Co3RhAl4 (Im-3m), cell parameters taken from Ru3RhAl4 | LDA | D(E) averaged from about 0.2 eV below to about 0.2 eV above E_F 0.517 states/eV per atom | max. atomic spin moment m_s 0.000 Bohr magnetons
FeB-type titanium monosilicide | r2SCAN | atomic volume 14.8 Å³ per atom
Nb3WO8 (Cmmm), (010)-plane biaxial strain: +1% | LDA | D(E) averaged from about 0.4 eV below to about 0.4 eV above E_F 0.478 states/eV per atom
Tl6GaSb (P-6m2) | LDA+SOC (remark: doubtful: it includes the strain energy of another functional's geometry) | heat of formation 0.14 eV atom⁻¹
CoNi2Cu3 (Pmmm), -3% [010] uniaxial strain, lateral dimensions fixed | PBE | total magnetic moment per atom 0.44 μB per atom
RuPtS4 (Cmmm), at 3 GPa | PBE | D(E) averaged from about 0.2 eV below to about 0.2 eV above E_F 0.910 states/eV per atom
InBiSb4Se6Te3, 2D slab, under an in-plane biaxial strain of +4.8% | PBE | m_e* 0.17 m_0
TaVN2 (P3m1), at 3 GPa | PBEsol | lattice parameter a 3.043 Å | c 5.720 Å | mass per unit volume 9.409 g/cc | average nearest-neighbor distance ⟨d_NN⟩ 1.887 Å | minimum first-shell distance around Ta 1.988 Å | longest Ta–neighbour distance in the first coordination sphere 2.099 Å
WO3 (Pm-3m), -2.4% uniaxial strain along [111] | GW (G0W0 from PBEsol) | computed smallest valence-to-conduction band gap at the same k-point 2.196 eV [lab value: unstrained WO3 (P21/c): smallest direct gap = 3.5 eV (direct optical gap, photoelectrochemical)]
chalcopyrite silver indium diselenide, (001)-plane biaxial strain: +2% | PBEsol | ε_⊥ (normal to the (001) plane) -3.048 %
Re3MoO12 (P4mm), cell parameters taken from W3MoO12 | PBEsol | D(E) averaged from about 0.4 eV below to about 0.4 eV above E_F 0.225 states/eV per atom
CsRb2Cr2F9 (P6_3/mmc) | PBE+U | max. atomic spin moment m_s 2.900 Bohr magnetons
BiTeI, sheet | PBE (remark: doubtful) | conduction band minimum below the vacuum level 4.15 eV
ordered W0.5Mo0.5Se2 (P-6m2), (0001)-plane biaxial strain: +2% | GFN1-xTB (tight binding) | m_h* (harmonic average over directions) 0.600 m_0 | energy difference ΔE with respect to the unstrained lattice 8.254 meV/atom | ⟨σ_∥⟩ (tension positive) 3.310 GPa
Zr3Ge3N8 (C2) | r2SCAN | m_e* 0.70 m_0
CrS2 (P-3m1) | MACE-MPA-0 (machine-learned potential) (remark: doubtful: it includes the strain energy of another functional's geometry) | heat of formation -0.51 eV atom⁻¹